DFT results

Compound & Case & Theory & Remark & Isotropic ¹⁸⁹Os hyperfine coupling a [MHz] \\
\hline
cubic In$_{2}$O$_{3}$ & substitutional osmium impurity at the indium site, charge +1, spin 1, on the In site with 6 O at a mean 2.18 Å, about Ci symmetry, nucleus: Os with 6 O at 1.99 to 2.05 Å, part of the defect and with the most spin & HSE06 & transition-metal guests' couplings missed their lab check; much of the isotropic part may be the PAW potential's error; the PAW potential made test molecules' isotropic parts too large; the orbital term is left out, and may be large; the isotropic part lacks core polarization; in a test radical the isotropic part was over 25% off the all-electron value & -332 \\